Calculated properties

compound; symmetry; system; functional; result
Mn-Co-Al compound Mn2CoAl; F-43m; -; r2SCAN; "volume scaling exponent of the magnetic moment 1.34; hydrostatic bulk modulus 104 GPa"
C20H30N2O6P2; P-1; -; r2SCAN+rVV10; "ratio of bulk to shear moduli (K/G) 2.49; longitudinal wave speed c_L 3.87 km/s; S-wave velocity V_S 1.98 km/s; Debye sound velocity v_D 2.22 km/s; T_D 317 K; κ_ph,min 1.0 W/m-K"
hafnium cobalt germanide (Hf2CoGe2); C2/m; -; r2SCAN; "real part of the dielectric constant at a wavelength of 633 nm 4.9; imaginary part of the dielectric constant at a wavelength of 633 nm 21"
titanium nitride (Ti3N2); R-3c; -; r2SCAN; "titanium electric field gradient (V_zz) 3.82 ×10²¹ V/m²; EFG asymmetry (Ti) 0.79; Ti NQCC (absolute value) 22.8 MHz; highest nuclear quadrupole resonance frequency of titanium 4.55 MHz; nitrogen electric field gradient (V_zz) -0.39 ×10²¹ V/m²; EFG asymmetry (N) 0.00"
sodium silver beryllium fluoride (NaAg2Be2F7); R32; -; HSE06; theoretical band gap 4.3 eV
Ti-Ga-Al compound Ti6GaAl; P-6m2; -; r2SCAN; average interband ε₂ between 800 and 2500 nm 48
iridium aluminum germanide (IrAl6Ge2); P-62m; recoil-free γ-ray resonance absorption by iridium-193; r2SCAN; isomer shift (IS) at the Ir site relative to Ir metal 1.06 mm/s
Sc8CoIn3; P63mc; -; r2SCAN; magnetic moment 0.0 μB/atom